First-principles data

Crystal	System	Theory	Remark	Result
amorphous 4:1:1 indium-gallium-zinc oxide	In atom (bonded to 6 O at 2.06 to 2.42 Å), quenched structure 4, no defects	LAK on r²SCAN geometries	such values missed their lab check, which had only other elements; a learned potential made the glass	quadrupole coupling C_Q of ¹¹⁵In -328 MHz
InGaZnO4 (amorphous, low density, 5.24 g/cm³)	In atom (bonded to 5 O; 3.95 Å from the defect) at interstitial H (charge +1; as a hydroxyl; nearest metals Ga at 2.4 Å, Ga at 2.5 Å, Ga at 2.5 Å, Ga at 2.6 Å and Zn at 2.8 Å)	LAK on r²SCAN geometries	such values missed their lab check, which had only other elements; a learned potential made the glass	quadrupole coupling C_Q of ¹¹⁵In -196 MHz
amorphous 10:1:1 indium-gallium-zinc oxide	In atom (bonded to 5 O; to 6 O without the defect; 2.59 Å from the defect) at interstitial H (charge +1; as a hydroxyl; nearest metals In at 2.6 Å, In at 2.6 Å, In at 3.0 Å, In at 3.1 Å and In at 3.2 Å)	HSE06 on r²SCAN geometries	such values missed their lab check, which had only other elements; a learned potential made the glass; includes a lasting rearrangement of the glass	quadrupole coupling C_Q of ¹¹⁵In -272 MHz
amorphous In-Ga oxide (In:Ga = 3:1)	In atom (with a share of the trapped electrons; neighbours O at 2.14, 2.18, 2.23 and 2.35 Å; nearest metal Ga at 2.70 Å; 3.79 Å from the defect) at an O vacancy holding one H (charge -1; as H on metal; the missing O was bonded to 1 In and 2 Ga; nearest metals Ga at 1.8 Å, In at 2.0 Å, Ga at 2.7 Å, Ga at 3.0 Å and Ga at 3.5 Å)	LAK on r²SCAN geometries	such values missed their lab check, which had only other elements; a learned potential made the glass; it may ionize in a larger cell; metals trap two of the electrons, and in HSE06 such forms are almost never as stable as charge +1; the sign means little, as η is near 1	quadrupole coupling C_Q of ¹¹⁵In 322 MHz; field-gradient asymmetry η 0.92
amorphous 1:2:1 indium-gallium-zinc oxide	In atom (bonded to 5 O; 2.83 Å from the defect) at interstitial H (charge -1; as H on metal; nearest metals Ga at 1.5 Å, Ga at 2.7 Å, In at 2.8 Å, Ga at 3.0 Å and Ga at 3.0 Å)	r2SCAN	such values missed their lab check, which had only other elements; a learned potential made the glass; usually not the lowest form at this charge; includes a lasting rearrangement of the glass	quadrupole coupling C_Q of ¹¹⁵In -234 MHz; field-gradient asymmetry η 0.36
a-In2O3	In atom (bonded to 6 O at 2.08 to 2.50 Å), quenched structure 1, no defects	HSE06 on r²SCAN geometries	such values missed their lab check, which had only other elements; a learned potential made the glass	quadrupole coupling C_Q of ¹¹⁵In 208 MHz
amorphous 2:2:1 indium-gallium-zinc oxide	In atom (bonded to 5 O; to 6 O without the defect; 2.80 Å from the defect) at interstitial H (charge -1; as a hydroxyl; nearest metals In at 2.5 Å, In at 2.7 Å, Ga at 2.8 Å, In at 2.8 Å and In at 2.9 Å)	LAK on r²SCAN geometries	such values missed their lab check, which had only other elements; a learned potential made the glass; metals trap two of the electrons, and in HSE06 such forms are almost never as stable as charge +1	quadrupole coupling C_Q of ¹¹⁵In 308 MHz
amorphous In-Ga-O with In:Ga = 1:5	In atom (bonded to 6 O at 2.10 to 2.32 Å), quenched structure 2, no defects	r²SCAN with semicore states	such values missed their lab check, which had only other elements; a learned potential made the glass	quadrupole coupling C_Q of ¹¹⁵In 229 MHz
amorphous 1:1:2 indium-gallium-zinc oxide	In atom (with a share of the trapped electrons; neighbours O at 2.08, 2.31, 2.38 and 2.38 Å; nearest metal Zn at 2.53 Å; 2.63 Å from the defect) at an O vacancy (charge 0; the missing O was bonded to 2 In and 2 Zn; nearest metals Zn at 1.7 Å, In at 2.2 Å, In at 2.6 Å, Zn at 3.0 Å and Ga at 3.1 Å)	r2SCAN	such values missed their lab check, which had only other elements; a learned potential made the glass	quadrupole coupling C_Q of ¹¹⁵In -429 MHz; field-gradient asymmetry η 0.26
amorphous 5:1:3 indium-gallium-zinc oxide	In atom (bonded to 5 O at 2.03 to 2.22 Å), quenched structure 2, no defects	r2SCAN	such values missed their lab check, which had only other elements; a learned potential made the glass	quadrupole coupling C_Q of ¹¹⁵In -214 MHz; field-gradient asymmetry η 0.63
amorphous 3:1:1 indium-gallium-zinc oxide	In atom (bonded to 5 O at 2.09 to 2.22 Å), quenched structure 1, no defects	HSE06 on r²SCAN geometries	such values missed their lab check, which had only other elements; a learned potential made the glass	quadrupole coupling C_Q of ¹¹⁵In 135 MHz
amorphous 3:1:2 indium-gallium-zinc oxide	In atom (bonded to 5 O; 2.89 Å from the defect) at interstitial H (charge -1; as a hydroxyl; nearest metals Ga at 2.4 Å, In at 2.6 Å, Zn at 2.7 Å, In at 2.7 Å and In at 2.9 Å)	LAK on r²SCAN geometries	such values missed their lab check, which had only other elements; a learned potential made the glass; metals trap two of the electrons, and in HSE06 such forms are almost never as stable as charge +1; includes a lasting rearrangement of the glass	quadrupole coupling C_Q of ¹¹⁵In -205 MHz
amorphous 3:2:1 indium-gallium-zinc oxide	In atom (bonded to 6 O at 2.09 to 2.26 Å), quenched structure 1, no defects	HSE06 on r²SCAN geometries	such values missed their lab check, which had only other elements; a learned potential made the glass	quadrupole coupling C_Q of ¹¹⁵In -167 MHz
amorphous 4:2:3 indium-gallium-zinc oxide	In atom (bonded to 6 O; 2.71 Å from the defect) at interstitial H (charge -1; as a hydroxyl; nearest metals In at 2.6 Å, In at 2.7 Å, In at 2.8 Å, In at 2.8 Å and Zn at 3.1 Å)	LAK on r²SCAN geometries	such values missed their lab check, which had only other elements; a learned potential made the glass; it may ionize in a larger cell; metals trap two of the electrons, and in HSE06 such forms are almost never as stable as charge +1; includes a lasting rearrangement of the glass	quadrupole coupling C_Q of ¹¹⁵In 69 MHz
amorphous In-Ga-Zn oxide (In:Ga:Zn = 1:3:2)	In atom (bonded to 6 O at 2.04 to 2.27 Å), defect-free, quenched sample 5	r2SCAN	such values missed their lab check, which had only other elements; a learned potential made the glass	quadrupole coupling C_Q of ¹¹⁵In -135 MHz; field-gradient asymmetry η 0.06
amorphous In-Ga-O with In:Ga = 1:2	In atom (with a share of the trapped electrons; neighbours O at 2.14, 2.18 and 2.31 Å; nearest metal Ga at 2.70 Å; 3.66 Å from the defect) at interstitial H (charge -1; as a hydroxyl; nearest metals In at 2.6 Å, In at 2.8 Å, Ga at 2.9 Å, Ga at 3.0 Å and Ga at 3.4 Å)	LAK on r²SCAN geometries	such values missed their lab check, which had only other elements; a learned potential made the glass; metals trap two of the electrons, and in HSE06 such forms are almost never as stable as charge +1	quadrupole coupling C_Q of ¹¹⁵In -344 MHz; field-gradient asymmetry η 0.67
amorphous 1:4:1 indium-gallium-zinc oxide	In atom (bonded to 6 O at 2.01 to 2.39 Å), quenched structure 1, no defects	r²SCAN with semicore states	such values missed their lab check, which had only other elements; a learned potential made the glass	quadrupole coupling C_Q of ¹¹⁵In -335 MHz
amorphous 2:1:1 indium-gallium-zinc oxide	In atom (bonded to 6 O; 2.53 Å from the defect) at interstitial H (charge -1; as a hydroxyl; nearest metals In at 2.5 Å, Zn at 2.5 Å, In at 2.6 Å, In at 2.6 Å and Zn at 2.7 Å)	r2SCAN	such values missed their lab check, which had only other elements; a learned potential made the glass; metals trap two of the electrons, and in HSE06 such forms are almost never as stable as charge +1	quadrupole coupling C_Q of ¹¹⁵In 255 MHz; field-gradient asymmetry η 0.41
amorphous In-Ga-O with In:Ga = 1:1	In atom (neighbours O at 2.13, 2.13, 2.24, 2.30 and 2.37 Å; H at 1.88 Å; nearest metal In at 3.15 Å; 1.88 Å from the defect) at an O vacancy holding one H (charge +1; as H on metal; the missing O was bonded to 2 In and 1 Ga; nearest metals In at 1.8 Å, In at 2.0 Å, Ga at 2.8 Å, In at 3.6 Å and Ga at 3.7 Å)	r2SCAN	such values missed their lab check, which had only other elements; a learned potential made the glass; includes a lasting rearrangement of the glass; the sign means little, as η is near 1	quadrupole coupling C_Q of ¹¹⁵In 221 MHz; field-gradient asymmetry η 0.96